Calculations on an extra Li atom in amorphous Zr2Al2O7 (charge 0, mean over cells' lowest sites) with DD-PBE0 on r2SCAN geometries (remark: not checked against measurements; a learned potential made the glass; charge or spin leaves the guest in some cells) yield a solution energy relative to an isolated Li atom of -2.18 eV.

Calculations on an extra Cd atom in amorphous SiO2 (charge 0, mean over cells' lowest sites) with r2SCAN+rVV10 on r2SCAN geometries (remark: not checked against measurements; a learned potential made the glass) yield a solution energy referenced to bulk Cd of 0.93 eV and a solution energy relative to an isolated Cd atom of -0.40 eV.